When Cl on the O site (Cl_O) (next to 1 Cr and 2 Sc) in scandium iridium chromium oxide Sc2IrCrO8 [No. 65] (12.5% Cl doping) is calculated with r2SCAN (remark: doubtful), the D(E) averaged from about 0.4 eV below to about 0.4 eV above E_F is 0.292 states/eV per atom, the net μ_spin per cell is 0.003 μ_B, the maximum local spin moment is 1.950 μ_B and the spin polarization near the Fermi level is 11.58 %.